the gas-phase reaction AlHMe2 + HF → AlHMeF + CH4 / transition-state theory on r2SCAN-D4//PBE0-D3(BJ) (remark: not checked against measurements; the reactants first form a complex; the barrier from the reactants' complex may be much higher) / log10 of the rate per molecule in s⁻¹ at a co-reactant partial pressure of 100 Pa and 300 °C 6.5 / log10 of the rate per molecule in s⁻¹ at a co-reactant partial pressure of 100 Pa and 400 °C 6.0
H at an interstitial site in amorphous In-Ga oxide (In:Ga = 1:1 at. ratio), sample #8, 180 atoms / r²SCAN (remark: a learned potential made the glass; not checked against measurements) / E_mean over all O sites − E_min (lowest found), charge state +1 0.94 eV / standard deviation of the energy distribution over all O sites, +1 charge state 0.37 eV